Computed values

Calculations on one Pd atom on free-standing monolayer 1T-ZrS2 with one S vacancy in the upper face (where it lands from above, in a periodic sheet of 47 atoms) with r2SCAN+rVV10 yield a HOMO energy relative to the vacuum level on the atom's side of -6.38 eV and an E_LUMO − E_vac (atom side) of -5.11 eV.
With HSE06, we obtain for the O interstitial complexed with Al at a substitutional site in diamond cubic Si (space group Fd3̄m, cubic) (charge 0, spin 1/2, about Cs symmetry, nucleus: Si with 4 Si at 2.35 to 2.36 Å, 3.64 Å from the atom with the most spin) (remark: this charge is never the stable one; probably depends on the cell's size; sensitive to the k-mesh) a ∫(ρ↑ − ρ↓) dV over the atom's Voronoi cell of 0.051 electrons, a s-projected spin magnetization within the atom's PAW sphere of 0.003 electrons, a p contribution to the site's PAW-sphere spin magnetisation of 0.021 electrons and a d-projected spin magnetization within the atom's PAW sphere of 0.002 electrons.
With transition-state theory on HSE06-D3(BJ)//r2SCAN+rVV10, we obtain for the reaction Ru(EtCp)(C7H8)* + H2 → RuH(C7H8)* + EtCpH on Cu2O(100) with 5.6 bridging OH per nm² (a model of copper's native oxide), carrying the product of Ru(EtCp)2 → C14H17Ru* + H* (by C-H scission, and then H2O leaves to the gas, taking the surface's OH with it) (10 Pa gas pressure, 1.43 nm² cell) (remark: not checked against measurements; the precursor's own reaction is doubtful; the reference surface relaxed to a lower form; the surface rearranged as it relaxed) a kB T² d ln k/dT for the reaction from the adsorbed state at 250 °C of 1.90 eV, a log10 of the first-order rate constant for reaction of the adsorbed species, in s⁻¹, at 250 °C of -7.2, a base-10 logarithm of the reverse rate coefficient in s⁻¹ at 250 °C of 12.5, a −kB d ln k_des/d(1/T) of the gaseous product at 250 °C of 1.04 eV, a log10 of the first-order rate constant for desorption of the gaseous product in s⁻¹ at 250 °C of 8.6 and a lg of the reactive collision probability at the surface at 250 °C of -23.9.
With scalar-relativistic Hartree-Fock, we obtain for a neutral Mg atom interacting with a neutral Ti atom in vacuum (lowest-energy state found, zero impact parameter, as a function of c.m. collision energy) (remark: not checked against measurements) a closest-approach distance at 3000 eV of 0.264 angstrom.
Calculations on AlCl(OH)⁻ formation through loss of neutral OH in DEA to gaseous AlCl(OH)₂ with PBE0-D3(BJ)//ωB97X-D3(BJ) (remark: not checked against measurements) yield a reaction threshold energy from thermochemistry at 0 K of 3.37 eV.
Calculations on an In atom (bonded to 5 O; 3.78 Å from the defect) at interstitial H (charge +1; as a hydroxyl; nearest metals Ga at 2.4 Å, In at 2.5 Å, Ga at 2.5 Å, In at 2.5 Å and In at 2.6 Å) in amorphous In-Ga oxide (In:Ga = 3:1) with LAK on r2SCAN geometries (remark: such values missed their lab check, which had only other elements; a learned potential made the glass; the structure isn't a minimum in HSE06) yield a ¹¹⁵In quadrupolar coupling constant C_Q of 184 MHz.
Calculations on MoO(OH)Cl₂* → MoO₂Cl₂* + H* on the Si-terminated tetragonal MoSi₂(112) surface with harmonic transition-state theory on r2SCAN+rVV10//rev-vdW-DF2 (remark: the same calculation in rev-vdW-DF2 missed its lab check on barriers) yield a log10 of the forward rate constant in s⁻¹ at 200 °C of 0.4, a log10 of the forward rate constant in s⁻¹ at 300 °C of 2.6, a log10 of the forward rate constant in s⁻¹ at 400 °C of 4.2 and a log10 of the reverse reaction rate per site in s⁻¹ at unit coverages and 300 °C of 1.4.
With PBE0-D3(BJ)//ωB97X-D3(BJ), we obtain for the dissociative attachment process e + BH₂(NCO) → H⁻ + BH(NCO) in the gas phase (remark: not checked against measurements) a reaction threshold energy from thermochemistry at 0 K of 3.58 eV.
Calculations on CH₃C(CH)NCHCHNC(CH₃)CH₃* dissociation to CH₃C(CH)NCHCHNC(CH₂)CH₃* + H* on the NiAl(110) surface exposing both Al and Ni with RPBE//rev-vdW-DF2 yield a reaction barrier measured from the adsorbed reactant of 1.28 eV.
Calculations on the reaction CH3NHCH2CH2* → CH3NHCH2CH* + H* on Ni(111) with r2SCAN+rVV10//rev-vdW-DF2 (remark: not checked against measurements) yield a ΔrE for separately adsorbed species of -0.21 eV.
Calculations on an O atom (neighbours Ga at 1.85 Å (which has 5 O), In at 2.02 Å (6 O), In at 2.22 Å (6 O)) in amorphous oxide of In and Ga in the atomic ratio 1:1 (sample 2, generated by quenching, no defect introduced, smeared by 1 eV, energy axis anchored to the peak position measured for ZnO) with r2SCAN with a full core hole (remark: such values missed their lab check; a learned potential made the glass) yield an oxygen K-edge XAS onset (0.25 Mb cross-section threshold) of 531.51 eV, a normalized first moment of the O K-edge XAS spectrum over 528–548 eV of 538.73 eV, an oxygen K-edge absorption peak energy (1st of 5 peaks) of 532.8 eV, an O K-edge photoabsorption peak location (no. 2 of 5) of 534.6 eV, an O K-edge photoabsorption peak location (no. 3 of 5) of 538.9 eV and a location of the 4th of 5 maxima in the O K-edge absorption cross-section of 541.5 eV.
With ωB97M-V//ωB97X-D3(BJ), we obtain for the gas-phase dissociative electron attachment e⁻ + AlH3(thf) → AlH2(thf) + H⁻ (thf: tetrahydrofuran) (remark: not checked against measurements) a reaction threshold energy from thermochemistry at 0 K of 3.04 eV.
Calculations on CH₃CO(a) → CH₂CO(a) + H(a) on the Ir(211) facet with harmonic transition-state theory on r2SCAN+rVV10//rev-vdW-DF2 (remark: the same calculation in rev-vdW-DF2 missed its lab check on barriers) yield a log10 of the forward rate constant in s⁻¹ at 200 °C of 4.3, a log10 of the forward rate constant in s⁻¹ at 300 °C of 5.7, a log10 of the forward rate constant in s⁻¹ at 400 °C of 6.8 and a log10 of the reverse reaction rate per site in s⁻¹ at unit coverages and 300 °C of 4.4.
Calculations on an O atom (bonded to 3 In and 1 Ga at 2.03 to 2.50 Å) in amorphous InGaZnO4 (defect-free, quenched sample 4) with r2SCAN (remark: such values missed their lab check; a learned potential made the glass) yield a C_Q (e²qQ/h) of ¹⁷O of 5.10 MHz and an EFG asymmetry parameter η of 0.54.
With r2SCAN+rVV10, we obtain for RuO4 adsorbed on a full inhibitor layer of HCOOH (bound by HCOOH + OH* → CHO2* + H2O; 4.1 per nm²) on amorphous SiO₂ film surface with an areal OH density of 4.1/nm² (1.45 nm² periodic slab model) (remark: not checked against measurements; one patch of a glass that a learned potential made; the slab has a lower form) an adsorption energy of the intact molecule, negative when bound of -0.73 eV.
With PBE0-D3(BJ), we obtain for the gas-phase reaction W(NtBu)2(NMe2)2 + HF → W(NtBu)2F(NMe2) + HNMe2 (remark: not checked against measurements) an enthalpy of reaction at 298 K of -49.5 kJ/mol and a ΔS(298 K, 1 bar) for the reaction of 25 J/(mol K).
With r2SCAN+rVV10, we obtain for the (111) surface of cubic bixbyite In₂O₃, initially clean, following adsorption of 3.4 HF nm⁻² (in-plane supercell area: 1.78 nm2) (remark: a rebuilt layer, which a real surface needn't reach) a ⟨q_Bader⟩ before modification, surface O sites taking up 1 added H of -1.24 e, a post-modification mean Bader charge of surface O bound to 1 added H of -1.26 e, an initial mean bond distance to back-bonded In neighbors, intact bonds, for surface O that takes up 1 added H of 2.140 angstrom and a post-modification average O–In back-bond distance (unbroken bonds) at surface O sites with 1 added H of 2.262 angstrom.
Calculations on Ti-doped m-HfO₂ (P21/c), 12.5 cat% Ti (lattice-matched to the polar phase's (111) plane under -2% biaxial strain, own minimum-energy orientation, cation disorder from a single Hf₂₈Ti₄O₆₄ SQS) with r2SCAN+rVV10 (remark: the monoclinic phase is strongly distorted) yield a density of 9.603 g/cm³ and an effective infrared-active mode frequency of 275 cm^-1.
With ωB97X-D3(BJ), we obtain for gaseous ZrCl4(AsH3)⁻ (doublet, anion of: (arsine)tetrachlorozirconium) a largest Cl–Zr–Cl bond angle of 135 deg.
With r2SCAN ΔSCF on HSE06 geometries, we obtain for a Ga atom (bonded to 6 O at 1.87 to 2.12 Å; 2.5 Å into the β-Ga2O3 from the interface) in a stack of a-SiO₂/(2̄01) β-Ga₂O₃ heterostructure (remark: atoms' shifts narrowly missed their lab check; one small model of the interface) a Ga 2p core-level shift relative to the mean binding energy inside the β-Ga₂O₃ of -0.16 eV.
With r2SCAN+rVV10, we obtain for the removal of one surface atom as ZnF2(g) on fluorinated wurtzite ZnO(0001), with 5.6 bridging F per nm², after replacing 5.5 O per nm² by 2 F each (1.08 nm² cell) (remark: not checked against measurements; an upper bound; the polar slab has an unscreened field) a minimum removal energy over the sites sampled, any ligands coming from the surface of 4.08 eV.
Calculations on Pt3 cluster on Ag(111) (most stable configuration found, no reaction with the surface) with RPBE (remark: the same calculation in r2SCAN+rVV10 missed its lab check) yield a binding energy per atom relative to isolated adatoms (positive = bound) of 0.48 eV, an energy cost of splitting off one atom as an isolated adatom of 0.90 eV, a ΔE per atom relative to bulk metal of 1.16 eV and a binding energy per atom relative to free atoms (positive = bound) of 3.67 eV.
Calculations on LaAu₂ (space group P6/mmm, hexagonal) (r2SCAN lattice parameters and atomic positions) with r2SCAN + Boltzmann transport with a constant mean free path (remark: this method missed its lab check; the lattice has imaginary phonons at 295 K in one or more functionals; the bands' parts of the mean Hall coefficient nearly cancel, so unequal scattering could change even its sign) yield a 1/(e·abs(mean RH)) at 295 K of 7.13 ×10²² cm⁻³ and a μH/λ at 295 K (mean free path λ in nm) of 0.713 cm² V⁻¹ s⁻¹.
Calculations on HfCl4 adsorbed on a full inhibitor layer of pyrrole (bound by pyrrole → C4H4N* + ½ H2; 4.7 per nm²), less one molecule per cell, on bare tungsten(110) (1.48 nm² periodic slab model) with r2SCAN+rVV10 (remark: not checked against measurements) yield an adsorption energy of the intact molecule, negative when bound of -1.55 eV.